Calculated properties

RPBE on rescaled r2SCAN geometries predicts that interstitial H paired with Si substituting for Cu in Cu [Fm-3m, no. 225] (cell with 108 lattice sites, defect–defect distance 3.16 Å, 3 bridging host atoms, H 6-fold coordinated to Cu) (remark: not checked against measurements) has an Eb (positive if bound) of -0.011 eV.
HSE06+rVV10 on r2SCAN+rVV10 geometries gives one Co atom on free-standing graphene with a six-atom hole (one ring) whose 6 rim atoms each carry one F (remark: the same calculation in r2SCAN+rVV10 missed its lab check; a lower state that displaces an atom of the sheet isn't counted) a maximum binding energy over all sites, relative to the free atom (positive = bound) of 0.38 eV and an energy at the most stable site relative to an adatom on the pristine sheet of -0.11 eV.
RPBE on r2SCAN+rVV10 geometries gives a lone zinc (Zn) atom on free-standing monolayer hexagonal BN with a single B vacancy whose 3 surrounding atoms are O-substituted (remark: the same calculation in r2SCAN+rVV10 missed its lab check) a maximum binding energy over all sites, relative to the free atom (positive = bound) of -0.15 eV, a transition-state energy relative to the isolated atom, for passage through the sheet of 5.55 eV, an energy at the most stable site relative to an adatom on the pristine sheet of 0.06 eV and an energy relative to an adatom on the pristine sheet at the transition state for passing through of 5.45 eV.
RPBE on r2SCAN+rVV10 geometries gives Cu adatom on free-standing 1L 1H-WSe2 with one top-face Se atom exchanged for O (remark: the same calculation in r2SCAN+rVV10 missed its lab check) a maximum binding energy over all sites, relative to the free atom (positive = bound) of 0.37 eV, a transition-state energy relative to the isolated atom, for passage through the sheet of 2.38 eV, an energy at the most stable site relative to an adatom on the pristine sheet of 0.07 eV and an energy relative to an adatom on the pristine sheet at the transition state for passing through of 2.82 eV.